DFT results

## Ti5CN4 (space group R-3m)
revPBE results
average DOS within approximately ±0.2 eV of the Fermi level: 0.400 states/eV per atom

## HfCrN2 (space group P-3m1), fixed HfMoN2 cell
DFT-PBE results
average DOS within approximately ±0.2 eV of the Fermi level: 0.411 states/eV per atom
average vF: 3.230 10⁵ m/s
largest local spin magnetic moment μ_spin: 2.215 μ_B

## Si5C3 (space group Cm), +1.5% [001]/[010] shear strain
DFT-PBEsol results
average DOS within approximately ±0.2 eV of the Fermi level: 0.109 states/eV per atom
E(ε) − E(0): 0.990 meV per atom
shear stress component: 1.714 GPa

## SmB5P (space group P4mm)
DFT (r2SCAN) results
average DOS within approximately ±0.2 eV of the Fermi level: 0.724 states/eV per atom
spin polarization around the Fermi energy: 66.96 %
largest local spin magnetic moment μ_spin: 5.409 μ_B

## B2 MgY (space group Pm-3m)
DFT-PBEsol results
average DOS within approximately ±0.2 eV of the Fermi level: 1.240 states/eV per atom
average vF: 2.918 10⁵ m/s

## SrZn2Sb2 (space group P-3m1), fixed CaZn2Sb2 cell
DFT-PBE results
remark: doubtful
average DOS within approximately ±0.2 eV of the Fermi level: 0.046 states/eV per atom

## Ni2OSBr2 (space group Pmm2), external pressure of 1.5 GPa
rev-vdW-DF2 results
average DOS within approximately ±0.2 eV of the Fermi level: 0.479 states/eV per atom
spin polarization around the Fermi energy: 16.58 %
largest local spin magnetic moment μ_spin: 0.362 μ_B

## NiSi2 (space group Fm-3m)
WC results
average DOS within approximately ±0.2 eV of the Fermi level: 0.293 states/eV per atom
average vF: 6.651 10⁵ m/s